Simulation summary

formula	symmetry	case	method	result
Sr6CaBi2F10	I4/mmm	-	DFT (r2SCAN)	difference in reflectivity between polarization directions at a wavelength of 633 nm 73 points; average interband ε_2 from 800 to 2500 nm 0.1; ⟨σ_abs⟩/V over the 700–1350 nm band for a small sphere in H₂O 43.1 μm² per μm³; ⟨σ_abs⟩/V over the 400–700 nm band for a small sphere in H₂O 4.6 μm² per μm³
Rb₄O	#139	-	DFT (r2SCAN)	difference in reflectivity between polarization directions at a wavelength of 633 nm 8 points
Sc₂Hf₅N₈	#139	wavelength: 633, thickness: 10	DFT (PBEsol)	difference in reflectivity between polarization directions at a wavelength of 633 nm 17 points; ⟨σ_abs⟩/V over the 400–700 nm band for a small sphere in H₂O 8.5 μm² per μm³; ⟨σ_abs⟩/V over the 700–1350 nm band for a small sphere in H₂O 24.6 μm² per μm³; average interband ε_2 from 800 to 2500 nm 1.2
Li15Mg9Pd11AgSn12	P3m1	wavelength: 633, thickness: 10	r2SCAN+rVV10	difference in reflectivity between polarization directions at a wavelength of 633 nm 1 points; CIELAB a* − b* 75
Cu2H	P-3m1	-	DFT (r2SCAN)	difference in reflectivity between polarization directions at a wavelength of 633 nm 39 points
Rb₃C₆F₂	#166	-	DFT (r2SCAN)	difference in reflectivity between polarization directions at a wavelength of 633 nm 79 points; average interband ε_2 from 800 to 2500 nm 0.3; ⟨σ_abs⟩/V over the 700–1350 nm band for a small sphere in H₂O 43.8 μm² per μm³; ⟨σ_abs⟩/V over the 400–700 nm band for a small sphere in H₂O 8.6 μm² per μm³
Hg₂TeF₅	#8	wavelength: 633, thickness: 10	DFT (r2SCAN)	difference in reflectivity between polarization directions at a wavelength of 633 nm 77 points
La₂Y₂O₅	#166	-	DFT (r2SCAN)	difference in reflectivity between polarization directions at a wavelength of 633 nm 11 points; average interband ε_2 from 800 to 2500 nm 11.1; ⟨σ_abs⟩/V over the 700–1350 nm band for a small sphere in H₂O 16.2 μm² per μm³; ⟨σ_abs⟩/V over the 400–700 nm band for a small sphere in H₂O 27.8 μm² per μm³
CuRe₂O₆	#71	-	DFT (r2SCAN)	difference in reflectivity between polarization directions at a wavelength of 633 nm 21 points; average interband ε_2 from 800 to 2500 nm 18.9; ⟨σ_abs⟩/V over the 700–1350 nm band for a small sphere in H₂O 11.0 μm² per μm³; ⟨σ_abs⟩/V over the 400–700 nm band for a small sphere in H₂O 43.3 μm² per μm³
Ca₆BiO₆	#139	-	DFT (r2SCAN)	difference in reflectivity between polarization directions at a wavelength of 633 nm 73 points
YB2C2	P4/mbm	-	DFT (r2SCAN)	difference in reflectivity between polarization directions at a wavelength of 633 nm 22 points; average interband ε_2 from 800 to 2500 nm 7.3; ⟨σ_abs⟩/V over the 700–1350 nm band for a small sphere in H₂O 15.4 μm² per μm³; ⟨σ_abs⟩/V over the 400–700 nm band for a small sphere in H₂O 23.9 μm² per μm³
Mg₃InO₄	#221	-	DFT (r2SCAN)	difference in reflectivity between polarization directions at a wavelength of 633 nm 0 points; average interband ε_2 from 800 to 2500 nm 0.3; ⟨σ_abs⟩/V over the 700–1350 nm band for a small sphere in H₂O 34.5 μm² per μm³; ⟨σ_abs⟩/V over the 400–700 nm band for a small sphere in H₂O 19.4 μm² per μm³
Tl₃Ta₂O₆	#193	-	r2SCAN+rVV10	difference in reflectivity between polarization directions at a wavelength of 633 nm 39 points
LuSc₆Se₈	#225	-	DFT (r2SCAN)	difference in reflectivity between polarization directions at a wavelength of 633 nm 0 points; average interband ε_2 from 800 to 2500 nm 4.4; ⟨σ_abs⟩/V over the 700–1350 nm band for a small sphere in H₂O 30.1 μm² per μm³; ⟨σ_abs⟩/V over the 400–700 nm band for a small sphere in H₂O 9.9 μm² per μm³
ZrAl3C3	P63/mmc	-	DFT (r2SCAN)	difference in reflectivity between polarization directions at a wavelength of 633 nm 21 points; average interband ε_2 from 800 to 2500 nm 0.2; ⟨σ_abs⟩/V over the 700–1350 nm band for a small sphere in H₂O 17.4 μm² per μm³; ⟨σ_abs⟩/V over the 400–700 nm band for a small sphere in H₂O 8.9 μm² per μm³
AgTe₃	#229	wavelength: 633, thickness: 10	r2SCAN+rVV10	difference in reflectivity between polarization directions at a wavelength of 633 nm 0 points